DFT results

Calculations on La₅Ru₂Ir [I4/mcm, no. 140] with r²SCAN yield a Re(ε) at 633 nm of -3.9 and an imaginary permittivity ε″ at 633 nm of 27.

With HSE06, we obtain for LiNpS₂ [I4₁/amd, no. 141] a calculated energy band gap of 0.9 eV.